First-principles data

## SnMgN2 (R-3m)
r²SCAN, harmonic results
lowest zone-center optical phonon frequency from r2SCAN (imaginary modes shown as negative): 192 cm^-1
max. phonon frequency at q = 0 (r2SCAN, without NAC): 611 cm^-1
r2SCAN frequency of the softest cell-doubling mode (imaginary shown as negative): 89 cm^-1
r²SCAN minimum phonon frequency (negative if imaginary, otherwise set to 0): 0 cm^-1
ω_max (r2SCAN): 667 cm^-1
mean vibrational frequency from the r²SCAN functional: 361 cm^-1

## Fe2La2SrO7 (I4mm)
r²SCAN+U results
volume: 13.0 Å³/atom

## Mo5O12 (Ia-3d)
r²SCAN+U results
calculated bandgap energy: 2.50 eV

## Al3NTe3 (C2221)
r²SCAN+rVV10 results
volume: 26.3 Å³/atom

## FeTi2Zr (Cmcm)
r2SCAN results
volume: 17.1 Å³/atom

## BaB4O7 (Pmn21)
derived from diffusion Monte Carlo on cohesion (with LDA's fixed nodes) and from the RPA on formation and cohesion (on r²SCAN's orbitals) results
RPA underestimate of E_coh: 0.31 eV per atom

## TiGeRuO6 (Pc)
r2SCAN results
largest local moment: 1.03 μ_B

## RhAl2Se5 (C2/m)
r²SCAN+rVV10 results
calculated bandgap energy: 1.01 eV

## AlInSrO4 (P212121)
r2SCAN results
total magnetic moment per atom: 0.00 μB per atom

## BiTiSiO5 (P-1)
r²SCAN+U+rVV10 results
volume: 12.7 Å³/atom

## Mn3S4C2N2 (C2/m)
r²SCAN+rVV10 results
formation energy from the elements: -0.22 eV per atom

## RbPO3 (Cmcm)
the RPA on two polymorphs results
change in the energy above the starting phase on going from DFT to RPA: 0.0 meV per atom
E_RPA − E_RPA(start): 0.0 meV per atom
RPA lowering of the energy relative to the starting structure: 0.0 meV per atom

## K3VO4 (I-42m)
HSE06 results
calculated bandgap energy: 5.45 eV

## Ti2CuBe3 (P63/mmc), (11-22) surface
r2SCAN results
workfunction: 4.15 eV

## MoHf3As6 (Pmc21)
r²SCAN+rVV10 results
volume: 18.3 Å³/atom

## RuNi3Sb3 (P21/c)
r²SCAN+rVV10 results
formation energy from the elements: -0.20 eV per atom

## In3NiO6 (P-1)
r²SCAN+U results
density: 6.94 g/cm3
energy relative to competing phases: 47 meV per atom
density of states at the Fermi level: 0.05 per eV per atom

## orthorhombic CoMnSi(1 0 0) slab (Pnma)
r2SCAN results
surface energy γ: 2.22 J/m^2

## rhombohedral Sb2Te3, non-spin-polarized
r²SCAN+rVV10 results
density: 6.33 g/cm3
atomisation energy per atom: 2.75 eV per atom
experimental value: Sb2Te3 (R-3m): density = 6.488 g/cm³, cohesive energy = 2.53 eV per atom (heats of formation)

## AgCaTe2 (P63/mmc)
r2SCAN results
volume: 30.0 Å³/atom

## Ni2Ga2O5 (P2221)
r²SCAN+U results
remark: the magnetic order is undecided
total magnetic moment per atom: 0.06 μB per atom

## GeO2(1 0 0) slab (Fd-3m)
r2SCAN results
surface energy γ: 1.06 J/m^2

## MoTi2CuO6 (Pmma)
r²SCAN+U results
remark: the magnetic order is undecided
largest local moment: 1.16 μ_B
μ_0M_s: 0.00 T
magnitude of the spin polarization at the Fermi level: 0.00 %
ferromagnetic stabilization energy relative to the lowest competing magnetic order: -1 meV per magnetic atom

## MnTiHfC (P4mm)
r2SCAN results
volume: 14.1 Å³/atom